First-principles data

According to r2SCAN meta-GGA, interstitial carbon close to the interface of Al2O3 with the (0001) face of 4H-SiC (3.6 Å into the 4H-SiC from interface 2, the C face, (000-1), of 4H-SiC against Al2O3, bonded to 1 C + 3 Si at charge +2, bonded to 1 C + 3 Si at charge -2, Fermi level at the VBM of 4H-SiC, against graphite) (remark: one site in one model; not converged with the cell's size; not checked against measurements) has a ΔHf (q = 0) of 3.54 eV.

According to RPBE//rev-vdW-DF2, RuF adsorbed on Ru/Si-terminated CsCl-type RuSi(110) precovered with 14.4 Ru per nm² (in-plane cell area 0.97 nm²) (remark: the same calculation in rev-vdW-DF2 missed its lab check on clean surfaces; the surface itself rearranges; the program warned about an electronic state) has a formation energy E_f with respect to solid ruthenium and gaseous HF and H2 of -0.98 eV and an adsorption energy relative to that on the clean surface (positive = destabilized) of -1.83 eV.

According to r2SCAN meta-GGA, Al-on-Zn substitutional defect near the amorphous Al2O3/amorphous InGaZn4O7 heterointerface (3.8 Å into the amorphous InGaZn4O7 from interface 2, at a site bonded to 5 O, Fermi level at the VBM of amorphous InGaZn4O7, against fcc Al and hcp Zn) (remark: one site in one model; not checked against measurements) has a ΔHf (q = +1) of -5.40 eV.

At the HSE06 hybrid DFT level, interstitial O near the interface of amorphous SiO2 on amorphous InGaZnO4 (1.2 Å into the amorphous InGaZnO4 from interface 1, bonded to 1 In + 1 O at charge +2, bonded to 2 Ga + 1 In at charge -2, Fermi level at the VBM of amorphous InGaZnO4, against O2 molecules) (remark: one site in one model; not checked against measurements) shows a ΔHf (q = +1) of 0.02 eV and a ΔHf (q = -1) of 3.66 eV.

At the r2SCAN meta-GGA level, H_i near the a-HfO2/a-In2O3 interface (3.2 Å inside a-In2O3 from interface 1, coordinated by 1 O (q = +1) or 1 In (q = -1), EF = EV of a-In2O3, H2 molecule reference) (remark: one site in one model; not checked against measurements) shows a ΔHf (q = +1) of -2.47 eV.

According to r2SCAN meta-GGA, interstitial H near the Al2SiO5/GaN(0001) interface (1.8 Å into the GaN from interface 1, the Ga face, (0001), of GaN against Al2SiO5, bonded to 1 N at charge +1, bonded to 1 Ga at charge -1, Fermi level at the VBM of GaN, against H2 molecules) (remark: one site in one model; its depth differs with its charge; not checked against measurements) has a ΔHf (q = -1) of 3.51 eV.

According to RPBE//rev-vdW-DF2, atomic H adsorbed on Co/Si-terminated CoSi(100) precovered with 1.9 (EtCp) per nm² (in-plane cell area 1.56 nm²) (remark: the same calculation in rev-vdW-DF2 missed its lab check on clean surfaces) has a reaction energy of formation from gaseous H2 of -0.09 eV.

According to r2SCAN meta-GGA, substitutional As on the Ga site near the interface of Al2O3 on cation-terminated In0.5Ga0.5As(001) (0.6 Å into the In0.5Ga0.5As from interface 1, the upper cation-terminated (001) face of In0.5Ga0.5As against Al2O3, at a site bonded to 2 As + 2 O, Fermi level at the VBM of In0.5Ga0.5As, against grey As and α-Ga) (remark: one site in one model; not checked against measurements) has a ΔHf (q = +2) of 1.64 eV and a ΔHf (q = -1) of 3.23 eV.

According to HSE06 hybrid DFT, interstitial O near the HfO2/Ge(001) interface (0.5 Å into the Ge from interface 1, the upper (001) face of Ge against HfO2, bonded to 2 Ge at charge +2, bonded to 1 Ge + 1 Hf at charge -2, Fermi level at the VBM of Ge, against O2 molecules) (remark: one site in one model; includes a wider rearrangement of the stack; not converged with the cell's size; not checked against measurements) has a ΔHf (q = +1) of -3.02 eV and a ΔHf (q = 0) of -3.05 eV.

At the HSE06 hybrid DFT level, V_Si near the interface of HfO2/SiO2 on Si(110) (6.5 Å into the Si from interface 4, the lower (110) face of Si against SiO2, at a site bonded to 4 Si, Fermi level at the VBM of Si, against Si) (remark: one site in one model; a nearby site is lower; a lower state of another sort isn't counted; not checked against measurements) shows a ΔHf (q = +2) of 4.18 eV, a ΔHf (q = +1) of 4.01 eV, a ΔHf (q = -1) of 4.77 eV and a ΔHf (q = -2) of 5.65 eV.

According to r²SCAN+rVV10//rev-vdW-DF2, CH3CH2CH2 adsorbed on Al/Cu-terminated θ-CuAl2(101) (remark: the same calculation in rev-vdW-DF2 missed its lab check) has a formation energy ΔEf with respect to gaseous CH4 and H2 of 1.58 eV.

According to RPBE//rev-vdW-DF2, CH2C on the (100) surface of iridium (remark: the same calculation in rev-vdW-DF2 missed its lab check) has a formation energy ΔEf with respect to gaseous CH4 and H2 of 2.07 eV.

According to optB88-vdW//rev-vdW-DF2, SiHI2 adsorbed on Si/Ti-terminated Ti5Si3(0001) (remark: the same calculation in rev-vdW-DF2 missed its lab check; the program warned about an electronic state; some starts fell apart, so it may be short-lived) has an energy of formation from HI(g), SiH4(g) and H2(g) of -4.39 eV.

According to HSE06 hybrid DFT, V_O near the Al2O3/GaAs(001) interface (As-terminated GaAs) (2.5 Å into the amorphous Al2O3 from interface 1, the upper As-terminated (001) face of GaAs against Al2O3, at a site bonded to 3 Al, Fermi level at the VBM of GaAs, against O2 molecules) (remark: one site in one model; a lower structure may be missing; not checked against measurements) has a ΔHf (q = +2) of 7.41 eV.

At the HISS level, interstitial H near the Al2O3/Ge(001) interface (7.0 Å into the Ge from interface 2, the lower (001) face of Ge against Al2O3, bonded to 2 Ge at charge +1, bonded to 1 Ge at charge -1, Fermi level at the VBM of Ge, against H2 molecules) (remark: one site in one model; not checked against measurements) shows a ΔHf (q = +1) of 1.16 eV, a ΔHf (q = 0) of 1.91 eV and a ΔHf (q = -1) of 2.25 eV.

At the RPBE//rev-vdW-DF2 level, C2H5 adsorbed on Mo(110) precovered with 3.6 PF3 per nm² (1.12 nm² cell) (remark: the same calculation in rev-vdW-DF2 missed its lab check on clean surfaces) shows a formation energy ΔEf with respect to gaseous CH4 and H2 of 1.20 eV and an adsorption energy relative to that on the clean surface (positive = destabilized) of -0.12 eV.